Computed values

At the r2SCAN level, tetragonal W5Si3 shows a current spin polarization (I_maj − I_min)/(I_maj + I_min) of 0.00 %, a minimum plasma frequency over all directions of 3.43 eV, a largest principal plasma frequency of 3.73 eV, a product of bulk resistivity and electron mean free path of 15.9 10⁻¹⁶ Ω m², a ρλ along the best axis of 15.2 10⁻¹⁶ Ω m² and a ρλ along the worst axis of 17.7 10⁻¹⁶ Ω m². According to r2SCAN, Y4GeSe3 [I4/mmm] has an enthalpy of formation of -1.88 eV per atom.